Computed values

[r²SCAN] BiMgPaO₆ in P312: DOS effective mass md* of the conduction band = 2.1 m₀, conduction band effective density of states Nc at 300 K = 7.8e+19 per cm³, energy separation to the next conduction band = 1.20 eV, mh* = 2.0 m₀, hole density-of-states effective mass = 7.5 m₀, effective density of states for holes at T = 300 K = 5.1e+20 per cm³
[r2SCAN+rVV10] C₁₅H₁₀ClNOS₂ in P1̄: DOS effective mass md* of the conduction band = 6.9 m₀, conduction band effective density of states Nc at 300 K = 4.6e+20 per cm³, energy separation to the next conduction band = 0.10 eV, mh* = 8.9 m₀, hole density-of-states effective mass = 11 m₀, effective density of states for holes at T = 300 K = 9.6e+20 per cm³
[r2SCAN+rVV10] KGdMgSe₃ in Cmcm: DOS effective mass md* of the conduction band = 15 m₀, conduction band effective density of states Nc at 300 K = 1.5e+21 per cm³, energy distance to the next-lowest conduction band with the same spin orientation = 0.00 eV, mh* = 1.8 m₀, hole density-of-states effective mass = 4.5 m₀, effective density of states for holes at T = 300 K = 2.4e+20 per cm³
[r2SCAN+rVV10] ZrHSeCl in R3m: DOS effective mass md* of the conduction band = 4.5 m₀, conduction band effective density of states Nc at 300 K = 2.4e+20 per cm³, energy separation to the next conduction band = 0.21 eV, mh* = 0.77 m₀, hole density-of-states effective mass = 4.0 m₀, effective density of states for holes at T = 300 K = 2e+20 per cm³
[r²SCAN] NaBaP₃O₉·3H₂O in P1̄: DOS effective mass md* of the conduction band = 0.53 m₀, conduction band effective density of states Nc at 300 K = 9.8e+18 per cm³, energy separation to the next conduction band = 1.64 eV, mh* = 29 m₀, hole density-of-states effective mass = 13 m₀, effective density of states for holes at T = 300 K = 1.1e+21 per cm³
[r²SCAN] BaNpNbO6 in P-31c: DOS effective mass md* of the conduction band = 10 m₀, conduction band effective density of states Nc at 300 K = 8e+20 per cm³, energy distance to the next-lowest conduction band with the same spin orientation = 0.00 eV, absolute energy difference between the majority- and minority-spin conduction band edges = 0.61 eV, mh* = 7.8 m₀, hole density-of-states effective mass = 4.4 m₀
[r2SCAN+U] manganese(II) fluoride (MnF₂) in Fm3̄m: DOS effective mass md* of the conduction band = 0.49 m₀, conduction band effective density of states Nc at 300 K = 8.5e+18 per cm³, energy distance to the next-lowest conduction band with the same spin orientation = 1.52 eV, mh* = 7.0 m₀, hole density-of-states effective mass = 6.5 m₀, effective density of states for holes at T = 300 K = 4.2e+20 per cm³
[r2SCAN+U+rVV10] CsCoAsCl6 in C2: DOS effective mass md* of the conduction band = 16 m₀, conduction band effective density of states Nc at 300 K = 1.6e+21 per cm³, energy distance to the next-lowest conduction band with the same spin orientation = 0.59 eV, absolute energy difference between the majority- and minority-spin conduction band edges = 0.82 eV, mh* = 5.9 m₀, hole density-of-states effective mass = 4.5 m₀
[r2SCAN+U] Ag₂VF₆ in P4₂/mnm: DOS effective mass md* of the conduction band = 18 m₀, conduction band effective density of states Nc at 300 K = 2e+21 per cm³, energy distance to the next-lowest conduction band with the same spin orientation = 0.02 eV, mh* = 11 m₀, hole density-of-states effective mass = 14 m₀, effective density of states for holes at T = 300 K = 1.3e+21 per cm³
[r2SCAN+rVV10] Rb₂CdGeTe₄ in I4̄2m: DOS effective mass md* of the conduction band = 0.35 m₀, conduction band effective density of states Nc at 300 K = 5.2e+18 per cm³, energy separation to the next conduction band = 2.44 eV, mh* = 0.88 m₀, hole density-of-states effective mass = 2.7 m₀, effective density of states for holes at T = 300 K = 1.1e+20 per cm³
[r²SCAN] RbKCl₂F₂ in I4mm: DOS effective mass md* of the conduction band = 2.5 m₀, conduction band effective density of states Nc at 300 K = 9.9e+19 per cm³, energy separation to the next conduction band = 2.83 eV, mh* = 3.6 m₀, hole density-of-states effective mass = 11 m₀, effective density of states for holes at T = 300 K = 9.5e+20 per cm³
[r2SCAN+rVV10] C₁₀H₈Br₄CdN₂ in P2₁/c: DOS effective mass md* of the conduction band = 6.8 m₀, conduction band effective density of states Nc at 300 K = 4.4e+20 per cm³, energy separation to the next conduction band = 0.00 eV, mh* = 1.3 m₀, hole density-of-states effective mass = 5.0 m₀, effective density of states for holes at T = 300 K = 2.8e+20 per cm³
[r²SCAN] K₂Cu₂HfSe₄ in C2/m: DOS effective mass md* of the conduction band = 0.72 m₀, conduction band effective density of states Nc at 300 K = 1.5e+19 per cm³, energy separation to the next conduction band = 1.36 eV, mh* = 0.66 m₀, hole density-of-states effective mass = 1.5 m₀, effective density of states for holes at T = 300 K = 4.8e+19 per cm³
[r²SCAN] Sr3CaCu2O6 in Cm: DOS effective mass md* of the conduction band = 5.3 m₀, conduction band effective density of states Nc at 300 K = 3e+20 per cm³, energy distance to the next-lowest conduction band with the same spin orientation = 0.11 eV, mh* = 0.82 m₀, hole density-of-states effective mass = 4.6 m₀, effective density of states for holes at T = 300 K = 2.5e+20 per cm³
[r²SCAN] NaBaLaH₆ in P3: DOS effective mass md* of the conduction band = 1.6 m₀, conduction band effective density of states Nc at 300 K = 5.1e+19 per cm³, energy separation to the next conduction band = 0.69 eV, mh* = 2.2 m₀, hole density-of-states effective mass = 11 m₀, effective density of states for holes at T = 300 K = 8.9e+20 per cm³
[r2SCAN+rVV10] Na₂HfBr₆ in P3̄1m: DOS effective mass md* of the conduction band = 10 m₀, conduction band effective density of states Nc at 300 K = 8.3e+20 per cm³, energy separation to the next conduction band = 0.00 eV, mh* = 1.3 m₀, hole density-of-states effective mass = 2.3 m₀, effective density of states for holes at T = 300 K = 8.9e+19 per cm³
[r2SCAN+U+rVV10] NH₄FeCl₄ in I4₁/a: DOS effective mass md* of the conduction band = 18 m₀, conduction band effective density of states Nc at 300 K = 2e+21 per cm³, energy distance to the next-lowest conduction band with the same spin orientation = 0.00 eV, mh* = 7.4 m₀, hole density-of-states effective mass = 5.8 m₀, effective density of states for holes at T = 300 K = 3.5e+20 per cm³
[r2SCAN+U] Sc₃CrO₆ in R3̄: DOS effective mass md* of the conduction band = 4.2 m₀, conduction band effective density of states Nc at 300 K = 2.2e+20 per cm³, energy distance to the next-lowest conduction band with the same spin orientation = 0.04 eV, absolute energy difference between the majority- and minority-spin conduction band edges = 0.25 eV, mh* = 4.9 m₀, hole density-of-states effective mass = 6.0 m₀
[r²SCAN] CuCd2NpO6 in C2/m: DOS effective mass md* of the conduction band = 4.1 m₀, conduction band effective density of states Nc at 300 K = 2.1e+20 per cm³, energy distance to the next-lowest conduction band with the same spin orientation = 0.65 eV, mh* = 3.9 m₀, hole density-of-states effective mass = 3.7 m₀, effective density of states for holes at T = 300 K = 1.8e+20 per cm³
[r2SCAN+U] Sr₁₀Mg₄FeMo₅O₃₀ in P1̄: DOS effective mass md* of the conduction band = 1.8 m₀, conduction band effective density of states Nc at 300 K = 6e+19 per cm³, energy distance to the next-lowest conduction band with the same spin orientation = 0.00 eV, absolute energy difference between the majority- and minority-spin conduction band edges = 0.04 eV, mh* = 16 m₀, hole density-of-states effective mass = 5.7 m₀
[r²SCAN] PdPtS2 in Pmna: DOS effective mass md* of the conduction band = 0.90 m₀, conduction band effective density of states Nc at 300 K = 2.1e+19 per cm³, energy separation to the next conduction band = 1.74 eV, mh* = 0.99 m₀, hole density-of-states effective mass = 1.4 m₀, effective density of states for holes at T = 300 K = 4.1e+19 per cm³
[r2SCAN+U] K2MnU3O11 in R-3c: DOS effective mass md* of the conduction band = 32 m₀, conduction band effective density of states Nc at 300 K = 4.6e+21 per cm³, energy distance to the next-lowest conduction band with the same spin orientation = 0.00 eV, absolute energy difference between the majority- and minority-spin conduction band edges = 0.03 eV, mh* = 4.0 m₀, hole density-of-states effective mass = 3.4 m₀
[r²SCAN] Y₂MgF₈ in C2/m: DOS effective mass md* of the conduction band = 0.74 m₀, conduction band effective density of states Nc at 300 K = 1.6e+19 per cm³, energy separation to the next conduction band = 0.12 eV, mh* = 8.9 m₀, hole density-of-states effective mass = 19 m₀, effective density of states for holes at T = 300 K = 2.1e+21 per cm³
[r²SCAN] BaCuP₂O₇ in P1̄: DOS effective mass md* of the conduction band = 15 m₀, conduction band effective density of states Nc at 300 K = 1.4e+21 per cm³, energy distance to the next-lowest conduction band with the same spin orientation = 0.00 eV, hole density-of-states effective mass = 23 m₀, effective density of states for holes at T = 300 K = 2.7e+21 per cm³, E(VB) − E(VB−1) in the spin channel of the valence-band maximum = 0.02 eV